First-principles data

V5Ag [P2/m]
functional: DFT (r2SCAN)
lattice constant a: 4.466 Å
b lattice parameter: 3.034 Å
lattice parameter c: 6.531 Å
crystallographic density D_x: 7.238 g/cc
⟨d_NN⟩: 2.477 Å
average distance d_avg from Ag to the 14 nearest atoms: 2.840 Å

Ta5Ru [C2/m], -1.5% uniaxial strain along [010]
functional: DFT (r2SCAN)
lattice constant a: 10.38 Å
b lattice parameter: 3.195 Å
lattice parameter c: 6.530 Å
crystallographic density D_x: 16.32 g/cc
⟨d_NN⟩: 2.773 Å
shortest Ta–neighbor distance in the first coordination shell: 2.764 Å

InGa2As3 [Pmm2]
functional: DFT (r2SCAN)
lattice constant a: 4.105 Å
b lattice parameter: 12.34 Å
lattice parameter c: 5.818 Å
crystallographic density D_x: 5.396 g/cc
⟨d_NN⟩: 2.487 Å

Ga5AlP4As2 [P3m1]
functional: hybrid DFT (HSE06)
lattice constant a: 3.912 Å
lattice parameter c: 19.50 Å
crystallographic density D_x: 4.173 g/cc
⟨d_NN⟩: 2.350 Å
shortest Al–neighbor distance in the first coordination shell: 2.405 Å
longest Al bond length in the first coordination shell: 2.526 Å